| formula | symmetry | system | theory | remark | defect formation enthalpy ΔHf [eV] |
|---|---|---|---|---|---|
| ZrIBr2 | Amm2 | neutral Zr-on-I antisite, 32-atom cell, from the pure elements | PET-MAD-S 1.6 (machine-learned potential) | doubtful: it includes the strain energy of another functional's geometry | 5.22 |